Calculated properties

Compound; Space group; Case; Functional; Remark; Swap energy ΔE_swap for two nearby atoms [eV]
orthorhombic VCuRb2S4; Fddd; Cu–V antisite pair, charge: 0; r2SCAN+rVV10; -; 2.35
trigonal indium tellurate; P321; In–Te antisite pair, charge: 0; r2SCAN; -; 3.29
orthorhombic AsPO5; P2_12_12_1; O–P antisite pair, charge: 0; r2SCAN; ends as another defect, in which an exchanged atom lies far from the site that it was given; 11.81
trigonal Ga3Sr3Ge2SbO14; P321; Ga–Ge antisite pair, charge: 0; r2SCAN; -; 0.80
trigonal PdZnMgF6; P-31c; Mg–Zn antisite pair, charge: 0; r2SCAN; -; 0.00
Ca2MnCrO6; P-1; Cr and Mn on each other's sites, charge: 0; r2SCAN+U; -; -0.01
Hg2ZnS3; P3m1; Hg and Zn on each other's sites, charge: 0; r2SCAN; -; -0.36
MgZnSe2; R3m; Mg and Zn on each other's sites, charge: 0; r2SCAN+rVV10; -; -0.09
chalcopyrite GaAs0.5P0.5; -; As–Ga antisite pair, charge: 0; r2SCAN; -; 2.84
rhombohedral ordered Hg0.8Zn0.2Te; R3m; Hg–Zn antisite pair, charge: 0; r2SCAN+rVV10; -; -0.21
rhombohedral lanthanum cobalt manganese oxide; -; Co–Mn antisite pair, charge: 0; r2SCAN+U; -; 1.08
trigonal Co2Fe7; P-3m1; Co–Fe antisite pair, charge: 0; r2SCAN; -; -0.14
Zr3Al3N; Fd-3m; Al and Zr on each other's sites, charge: 0; r2SCAN; -; 3.02
L10 GaMn; -; Ga–Mn antisite pair, charge: 0; r2SCAN; -; 1.05
orthorhombic Ru4Ti3Ge; Pmmm; Ge–Ti antisite pair, charge: 0; r2SCAN; -; -0.63
tetragonal PbAu2Y2; P4_2/mnm; Au–Pb antisite pair, charge: 0; r2SCAN; -; 1.13
K2CrO4; Pnma; Cr and K on each other's sites, charge: 0; r2SCAN; ends as another defect, in which an exchanged atom lies far from the site that it was given; 6.00
tetragonal iron disilicide; -; Fe–Si antisite pair, charge: 0; r2SCAN; -; 3.69
orthorhombic Pt2Mo; Immm; Mo–Pt antisite pair, charge: 0; r2SCAN; -; 1.40
wurtzite GaAs; P63mc; As and Ga on each other's sites, charge: 0; r2SCAN; -; 2.65
tetragonal platinum manganese; P4/mmm; Mn–Pt antisite pair, charge: 0; r2SCAN; -; 1.86
rhombohedral silicon oxide phosphate; R-3; O–P antisite pair, charge: 0; r2SCAN; ends as another defect, in which an exchanged atom lies far from the site that it was given; 13.03
orthorhombic Sn4Y3; Cmcm; Sn–Y antisite pair, charge: 0; r2SCAN; -; 2.46
tetragonal ordered Sn0.5Ge0.5O2; I4_1md; Ge–Sn antisite pair, charge: 0; r2SCAN; -; -0.20